| Crystal | Space group | Case | Method | Remark | Result |
|---|---|---|---|---|---|
| trigonal In$_3$NPAs | P3m1, trigonal | S$_{\mathrm{P}}$ center, sublattice concentration 1/4 | DFT (LDA) | - | energy of substitution -0.94 eV |
| cubic AuPdZn$_2$ | Fm$\bar{3}$m, cubic | (110) face, 8.8 Å thin film | DFT (LDA) | doubtful | average DOS within approximately ±0.2 eV of the Fermi level 0.364 states/eV per atom |